DFT results

r2SCAN+rVV10 gives the GeNi2SiTi2 (010) surface [Pmc21, orthorhombic] (film thickness 14.0 Å) a work function φ of 4.0 eV.
HSE06 gives the Fe3MnNi2 (110) surface [P4mm, tetragonal] (film thickness 6.0 Å) (remark: doubtful) a work function φ of 4.4 eV.
r2SCAN+rVV10 gives the (001) surface of TiTa [P4/nmm] (12.9 Å film) a work function φ of 3.4 eV.
r2SCAN+SOC gives the Ta2W5 (0001) surface [R-3m, rhombohedral] (film thickness 12.9 Å) a work function φ of 4.2 eV.
r2SCAN gives the CP2Sc4 (010) surface [Pbam, orthorhombic] (film thickness 5.2 Å) a work function φ of 3.0 eV.
r2SCAN+rVV10 predicts that the (111) surface of Co6BSn2 [Fm-3m] (17.2 Å film) has a work function φ of 4.4 eV.
HSE06 gives the Ca2Pd6Sb3 (10-10) surface [P-62m, hexagonal] (film thickness 13.2 Å) a work function φ of 4.0 eV.
LDA gives the (010) surface of ZrTiMo2C4 [C2/m] (4.6 Å film) a work function φ of 4.3 eV.
r2SCAN predicts that the TaV2W3 (110) surface [P4/mmm, tetragonal] (film thickness 8.8 Å) has a work function φ of 4.8 eV.
r2SCAN+SOC gives the AgAl2PtTi2 (11-20) surface [P-6m2, hexagonal] (film thickness 4.4 Å) a work function φ of 4.6 eV.
mBEEF predicts that the (10-10) surface of Y3PdAl3Si2 [P-62m] (17.8 Å film) has a work function φ of 3.0 eV.
r2SCAN+rVV10 predicts that the Cr3Mo4 (100) surface [I4/mmm, tetragonal] (film thickness 4.5 Å) has a work function φ of 4.1 eV.